Computed values

Ca5YAu6 (Immm) was studied in r2SCAN meta-GGA, where its bare plasma frequency ωpl equals 5.38 eV, its rms Fermi velocity ⟨v_F²⟩^(1/2) equals 6.62 ×10⁵ m/s, its product of electrical resistivity ρ and carrier mean free path λ equals 12.2 ×10⁻¹⁶ Ω m², its minimum plasma frequency equals 4.81 eV, its ωp,max equals 5.88 eV and its best-axis ρλ equals 10.3 ×10⁻¹⁶ Ω m².
Within r2SCAN meta-GGA, RhIr3Al4 (I4/mmm) is found to have a bare plasma frequency ωpl of 4.37 eV, an rms Fermi velocity ⟨v_F²⟩^(1/2) of 5.99 ×10⁵ m/s, a product of electrical resistivity ρ and carrier mean free path λ of 21.1 ×10⁻¹⁶ Ω m², a minimum plasma frequency of 4.26 eV, an ωp,max of 4.42 eV and a best-axis ρλ of 19.1 ×10⁻¹⁶ Ω m².
Ga2Nb3S6 (R32) was studied in r2SCAN+rVV10, where its bare plasma frequency ωpl equals 2.21 eV, its rms Fermi velocity ⟨v_F²⟩^(1/2) equals 3.89 ×10⁵ m/s, its product of electrical resistivity ρ and carrier mean free path λ equals 40.5 ×10⁻¹⁶ Ω m², its minimum plasma frequency equals 0.39 eV, its ωp,max equals 2.70 eV and its best-axis ρλ equals 27.3 ×10⁻¹⁶ Ω m².
Ba2BiAs (Cmcm) was studied in r2SCAN+rVV10, where its bare plasma frequency ωpl equals 0.66 eV, its rms Fermi velocity ⟨v_F²⟩^(1/2) equals 2.47 ×10⁵ m/s, its product of electrical resistivity ρ and carrier mean free path λ equals 315 ×10⁻¹⁶ Ω m², its minimum plasma frequency equals 0.61 eV, its ωp,max equals 0.71 eV and its best-axis ρλ equals 301 ×10⁻¹⁶ Ω m².
Within r2SCAN meta-GGA, LaCu4Sb3 (P4/mmm) is found to have a bare plasma frequency ωpl of 2.86 eV, an rms Fermi velocity ⟨v_F²⟩^(1/2) of 5.89 ×10⁵ m/s, a product of electrical resistivity ρ and carrier mean free path λ of 38.2 ×10⁻¹⁶ Ω m², a minimum plasma frequency of 2.81 eV, an ωp,max of 2.88 eV and a best-axis ρλ of 37.9 ×10⁻¹⁶ Ω m².
Within r2SCAN meta-GGA, MnFe2InC (C2/m) is found to have a bare plasma frequency ωpl of 2.77 eV, an rms Fermi velocity ⟨v_F²⟩^(1/2) of 3.13 ×10⁵ m/s, a product of electrical resistivity ρ and carrier mean free path λ of 20.8 ×10⁻¹⁶ Ω m², a minimum plasma frequency of 2.57 eV, an ωp,max of 3.10 eV and a best-axis ρλ of 16.5 ×10⁻¹⁶ Ω m².
Y5Sc3Se8 (R-3m) was studied in r2SCAN meta-GGA, where its bare plasma frequency ωpl equals 5.41 eV, its rms Fermi velocity ⟨v_F²⟩^(1/2) equals 6.80 ×10⁵ m/s, its product of electrical resistivity ρ and carrier mean free path λ equals 12.1 ×10⁻¹⁶ Ω m², its minimum plasma frequency equals 5.40 eV, its ωp,max equals 5.42 eV and its best-axis ρλ equals 12.1 ×10⁻¹⁶ Ω m².
Ba2InGa2As4 (C2/m) was studied in r2SCAN+rVV10, where its bare plasma frequency ωpl equals 2.62 eV, its rms Fermi velocity ⟨v_F²⟩^(1/2) equals 5.30 ×10⁵ m/s, its product of electrical resistivity ρ and carrier mean free path λ equals 39.9 ×10⁻¹⁶ Ω m², its minimum plasma frequency equals 1.47 eV, its ωp,max equals 3.72 eV and its best-axis ρλ equals 21.1 ×10⁻¹⁶ Ω m².
MnNiAs (P-62m) was studied in r2SCAN meta-GGA, where its bare plasma frequency ωpl equals 2.57 eV, its rms Fermi velocity ⟨v_F²⟩^(1/2) equals 3.10 ×10⁵ m/s, its product of electrical resistivity ρ and carrier mean free path λ equals 24.5 ×10⁻¹⁶ Ω m², its minimum plasma frequency equals 1.84 eV, its ωp,max equals 3.61 eV and its best-axis ρλ equals 13.4 ×10⁻¹⁶ Ω m².
Within r2SCAN meta-GGA, La2IrPt3Sb4 (P-4m2) is found to have a bare plasma frequency ωpl of 3.43 eV, an rms Fermi velocity ⟨v_F²⟩^(1/2) of 5.29 ×10⁵ m/s, a product of electrical resistivity ρ and carrier mean free path λ of 23.6 ×10⁻¹⁶ Ω m², a minimum plasma frequency of 2.64 eV, an ωp,max of 3.76 eV and a best-axis ρλ of 19.3 ×10⁻¹⁶ Ω m².
Mg2Pd8Te (Immm) was studied in r2SCAN meta-GGA, where its bare plasma frequency ωpl equals 3.85 eV, its rms Fermi velocity ⟨v_F²⟩^(1/2) equals 5.34 ×10⁵ m/s, its product of electrical resistivity ρ and carrier mean free path λ equals 18.5 ×10⁻¹⁶ Ω m², its minimum plasma frequency equals 3.62 eV, its ωp,max equals 4.04 eV and its best-axis ρλ equals 16.9 ×10⁻¹⁶ Ω m².
Within r2SCAN meta-GGA, Zr4NiRu3 (Pmmm) is found to have a bare plasma frequency ωpl of 3.78 eV, an rms Fermi velocity ⟨v_F²⟩^(1/2) of 5.03 ×10⁵ m/s, a product of electrical resistivity ρ and carrier mean free path λ of 18.5 ×10⁻¹⁶ Ω m², a minimum plasma frequency of 2.82 eV, an ωp,max of 4.31 eV and a best-axis ρλ of 14.6 ×10⁻¹⁶ Ω m².
BaPt2Si2 (Fddd) was studied in r2SCAN meta-GGA, where its bare plasma frequency ωpl equals 3.78 eV, its rms Fermi velocity ⟨v_F²⟩^(1/2) equals 5.05 ×10⁵ m/s, its product of electrical resistivity ρ and carrier mean free path λ equals 18.7 ×10⁻¹⁶ Ω m², its minimum plasma frequency equals 3.21 eV, its ωp,max equals 4.30 eV and its best-axis ρλ equals 16.0 ×10⁻¹⁶ Ω m².
Within r2SCAN meta-GGA, Sc3Pd2Zn4 (C2/m) is found to have a bare plasma frequency ωpl of 2.82 eV, an rms Fermi velocity ⟨v_F²⟩^(1/2) of 2.92 ×10⁵ m/s, a product of electrical resistivity ρ and carrier mean free path λ of 20.3 ×10⁻¹⁶ Ω m², a minimum plasma frequency of 2.27 eV, an ωp,max of 3.43 eV and a best-axis ρλ of 14.5 ×10⁻¹⁶ Ω m².
Sr3Pt3Zn8 (Immm) was studied in r2SCAN meta-GGA, where its bare plasma frequency ωpl equals 4.36 eV, its rms Fermi velocity ⟨v_F²⟩^(1/2) equals 6.01 ×10⁵ m/s, its product of electrical resistivity ρ and carrier mean free path λ equals 17.1 ×10⁻¹⁶ Ω m², its minimum plasma frequency equals 3.54 eV, its ωp,max equals 5.10 eV and its best-axis ρλ equals 13.6 ×10⁻¹⁶ Ω m².
Ti4Pd5Ag (P4/mmm) was studied in r2SCAN meta-GGA, where its bare plasma frequency ωpl equals 4.08 eV, its rms Fermi velocity ⟨v_F²⟩^(1/2) equals 3.39 ×10⁵ m/s, its product of electrical resistivity ρ and carrier mean free path λ equals 10.9 ×10⁻¹⁶ Ω m², its minimum plasma frequency equals 3.76 eV, its ωp,max equals 4.24 eV and its best-axis ρλ equals 9.52 ×10⁻¹⁶ Ω m².
Within r2SCAN meta-GGA, RhPd2Sn4 (C2/m) is found to have a bare plasma frequency ωpl of 4.19 eV, an rms Fermi velocity ⟨v_F²⟩^(1/2) of 6.41 ×10⁵ m/s, a product of electrical resistivity ρ and carrier mean free path λ of 18.8 ×10⁻¹⁶ Ω m², a minimum plasma frequency of 3.41 eV, an ωp,max of 4.83 eV and a best-axis ρλ of 14.6 ×10⁻¹⁶ Ω m².
Ag7ScF12 (R-3) was studied in r2SCAN meta-GGA, where its bare plasma frequency ωpl equals 0.64 eV, its rms Fermi velocity ⟨v_F²⟩^(1/2) equals 1.10 ×10⁵ m/s, its product of electrical resistivity ρ and carrier mean free path λ equals 147 ×10⁻¹⁶ Ω m², its minimum plasma frequency equals 0.23 eV, its ωp,max equals 0.77 eV and its best-axis ρλ equals 104 ×10⁻¹⁶ Ω m².
ZrP2 (zirconium diphosphide) (Pnma) was studied in r2SCAN meta-GGA, where its bare plasma frequency ωpl equals 2.25 eV, its rms Fermi velocity ⟨v_F²⟩^(1/2) equals 5.21 ×10⁵ m/s, its product of electrical resistivity ρ and carrier mean free path λ equals 54.0 ×10⁻¹⁶ Ω m², its minimum plasma frequency equals 1.58 eV, its ωp,max equals 2.59 eV and its best-axis ρλ equals 39.1 ×10⁻¹⁶ Ω m².
Within r2SCAN meta-GGA, Ca2ScIrO6 (C2/m) is found to have a bare plasma frequency ωpl of 1.83 eV, an rms Fermi velocity ⟨v_F²⟩^(1/2) of 2.34 ×10⁵ m/s, a product of electrical resistivity ρ and carrier mean free path λ of 36.8 ×10⁻¹⁶ Ω m², a minimum plasma frequency of 1.69 eV, an ωp,max of 1.94 eV and a best-axis ρλ of 31.4 ×10⁻¹⁶ Ω m².
Ta5GaB2 (I4/mcm) was studied in r2SCAN meta-GGA, where its bare plasma frequency ωpl equals 3.05 eV, its rms Fermi velocity ⟨v_F²⟩^(1/2) equals 3.53 ×10⁵ m/s, its product of electrical resistivity ρ and carrier mean free path λ equals 19.8 ×10⁻¹⁶ Ω m², its minimum plasma frequency equals 2.94 eV, its ωp,max equals 3.10 eV and its best-axis ρλ equals 19.5 ×10⁻¹⁶ Ω m².
BaSrAuGe2Si (Fmmm) was studied in r2SCAN meta-GGA, where its bare plasma frequency ωpl equals 1.23 eV, its rms Fermi velocity ⟨v_F²⟩^(1/2) equals 3.16 ×10⁵ m/s, its product of electrical resistivity ρ and carrier mean free path λ equals 112 ×10⁻¹⁶ Ω m², its minimum plasma frequency equals 1.08 eV, its ωp,max equals 1.48 eV and its best-axis ρλ equals 80.2 ×10⁻¹⁶ Ω m².
Y3AgAl3Ge2 (P-62m) was studied in r2SCAN meta-GGA, where its bare plasma frequency ωpl equals 3.31 eV, its rms Fermi velocity ⟨v_F²⟩^(1/2) equals 4.73 ×10⁵ m/s, its product of electrical resistivity ρ and carrier mean free path λ equals 22.2 ×10⁻¹⁶ Ω m², its minimum plasma frequency equals 2.65 eV, its ωp,max equals 3.59 eV and its best-axis ρλ equals 19.1 ×10⁻¹⁶ Ω m².
Zr2AgGa3 (Cm) was studied in r2SCAN meta-GGA, where its bare plasma frequency ωpl equals 3.07 eV, its rms Fermi velocity ⟨v_F²⟩^(1/2) equals 4.32 ×10⁵ m/s, its product of electrical resistivity ρ and carrier mean free path λ equals 23.2 ×10⁻¹⁶ Ω m², its minimum plasma frequency equals 2.49 eV, its ωp,max equals 3.73 eV and its best-axis ρλ equals 16.3 ×10⁻¹⁶ Ω m².
Within r2SCAN meta-GGA, Hf4ZnGeC2 (P-6m2) is found to have a bare plasma frequency ωpl of 3.71 eV, an rms Fermi velocity ⟨v_F²⟩^(1/2) of 4.63 ×10⁵ m/s, a product of electrical resistivity ρ and carrier mean free path λ of 18.8 ×10⁻¹⁶ Ω m², a minimum plasma frequency of 1.31 eV, an ωp,max of 4.45 eV and a best-axis ρλ of 13.5 ×10⁻¹⁶ Ω m².
Ni3AuGa2 (P4/mmm) was studied in r2SCAN meta-GGA, where its bare plasma frequency ωpl equals 5.76 eV, its rms Fermi velocity ⟨v_F²⟩^(1/2) equals 5.78 ×10⁵ m/s, its product of electrical resistivity ρ and carrier mean free path λ equals 8.84 ×10⁻¹⁶ Ω m², its minimum plasma frequency equals 5.30 eV, its ωp,max equals 5.98 eV and its best-axis ρλ equals 8.12 ×10⁻¹⁶ Ω m².
Within r2SCAN meta-GGA, Ca2Ni4Ge3P (P-4m2) is found to have a bare plasma frequency ωpl of 4.52 eV, an rms Fermi velocity ⟨v_F²⟩^(1/2) of 4.96 ×10⁵ m/s, a product of electrical resistivity ρ and carrier mean free path λ of 12.6 ×10⁻¹⁶ Ω m², a minimum plasma frequency of 2.32 eV, an ωp,max of 5.29 eV and a best-axis ρλ of 9.07 ×10⁻¹⁶ Ω m².
MgIn15Sn4 (P4/mmm) was studied in r2SCAN meta-GGA, where its bare plasma frequency ωpl equals 7.44 eV, its rms Fermi velocity ⟨v_F²⟩^(1/2) equals 11.2 ×10⁵ m/s, its product of electrical resistivity ρ and carrier mean free path λ equals 10.6 ×10⁻¹⁶ Ω m², its minimum plasma frequency equals 6.20 eV, its ωp,max equals 7.99 eV and its best-axis ρλ equals 9.38 ×10⁻¹⁶ Ω m².
Mn2GaC MAX phase (P63/mmc) was studied in r2SCAN meta-GGA, where its bare plasma frequency ωpl equals 2.61 eV, its rms Fermi velocity ⟨v_F²⟩^(1/2) equals 2.71 ×10⁵ m/s, its product of electrical resistivity ρ and carrier mean free path λ equals 22.9 ×10⁻¹⁶ Ω m², its minimum plasma frequency equals 2.07 eV, its ωp,max equals 2.85 eV and its best-axis ρλ equals 21.8 ×10⁻¹⁶ Ω m².
Within r2SCAN meta-GGA, YPd2ZnGa2 (P-3m1) is found to have a bare plasma frequency ωpl of 5.45 eV, an rms Fermi velocity ⟨v_F²⟩^(1/2) of 7.27 ×10⁵ m/s, a product of electrical resistivity ρ and carrier mean free path λ of 12.6 ×10⁻¹⁶ Ω m², a minimum plasma frequency of 4.27 eV, an ωp,max of 5.96 eV and a best-axis ρλ of 10.9 ×10⁻¹⁶ Ω m².
ScZnGa6 (Cmmm) was studied in r2SCAN meta-GGA, where its bare plasma frequency ωpl equals 6.28 eV, its rms Fermi velocity ⟨v_F²⟩^(1/2) equals 9.08 ×10⁵ m/s, its product of electrical resistivity ρ and carrier mean free path λ equals 12.2 ×10⁻¹⁶ Ω m², its minimum plasma frequency equals 5.81 eV, its ωp,max equals 6.92 eV and its best-axis ρλ equals 10.0 ×10⁻¹⁶ Ω m².
Within r2SCAN meta-GGA, AgCoCr4Se8 (F-43m) is found to have a bare plasma frequency ωpl of 2.00 eV, an rms Fermi velocity ⟨v_F²⟩^(1/2) of 2.70 ×10⁵ m/s, a product of electrical resistivity ρ and carrier mean free path λ of 36.7 ×10⁻¹⁶ Ω m² and a current spin polarisation P of -15 %.